MgNi2O4 (I4_1/amd) by r2SCAN+U => net moment 0.29 μB per atom